Simulation summary

According to r2SCAN+rVV10, an M-phase (P21/c) Hf0.5Zr0.5O2 (100) film with 4 layers of metal ions and vacuum on both sides (Hf planes alternating with Zr planes, no capping or adsorbates) (remark: not checked against measurements; the k-mesh can miss a band edge) has a mean ionization potential (IP) of the top and bottom surfaces of 7.54 eV, an electron affinity averaged over both surfaces of 3.52 eV and a theoretical bandgap energy (counting any surface states) of 4.0 eV.
At the r2SCAN+rVV10 level, an M-phase (P21/c) HfO2 (010) film with 6 layers of metal ions and vacuum on both sides (adsorbate density 1 HF/26 Å² on each face) (remark: the same calculation in HSE06 missed its lab check; sensitive to the arrangement of H; the k-mesh can miss a band edge) shows an ionisation energy from the bulk band edge (mean of both faces) of 7.87 eV.
At the one-shot HSE06 on r2SCAN+rVV10 orbitals and geometries level, an M-phase (P21/c) ZrO2 (110) film with 8 layers of metal ions and vacuum on both sides (both in-plane lattice parameters strained by -1.5%, bare faces) (remark: this method missed its lab check; the k-mesh can miss a band edge) shows an ionisation energy from the bulk band edge (mean of both faces) of 6.92 eV.